Sr2Pd6Ge [C2/m] by r²SCAN → resistivity times mean free path along worst axis 30.4 ×10⁻¹⁶ Ω m²
HfTi3Mn4 [P4/mmm] by r²SCAN → mean spins with what they induce (Mn) 1.96 μB
ErTl [Pm-3m] by r²SCAN → plasma frequency 4.91 eV, rms Fermi velocity 5.77 ×10⁵ m/s, resistivity times mean free path 15.6 ×10⁻¹⁶ Ω m²
AuBO3 [P21/c] by r2SCAN+rVV10 → mean Bader charge (Au) 1.34 e, mean Bader charge (B) 2.41 e, mean Bader charge (O) -1.25 e
BaPdAl3 [Cmcm] by r²SCAN → absorption of a small sphere in water (400 to 700 nm) 22 μm²/μm³, absorption of a small sphere in water (700 to 1350 nm) 5.3 μm²/μm³
Hf2Ru3Ga2 [C2/m] by r²SCAN → colour CIELAB (L*) 75, colour CIELAB (a*) -1, colour CIELAB (b*) 1, colour CIELAB (C*) 1
TiMn2Pd8 [C2/m] by r²SCAN → elastic constant (C44) 84.7 GPa, elastic constant (C55) 40.9 GPa, elastic constant (C66) 89.8 GPa, elastic constant (C15) -18.9 GPa, elastic constant (C25) 6.2 GPa, elastic constant (C35) 16.8 GPa
Y6MgZn2 [Immm] by r²SCAN → states at the Fermi level per eV per atom of its element (Y 4d) 0.99, states at the Fermi level per eV per atom of its element (Zn 3d) 0.015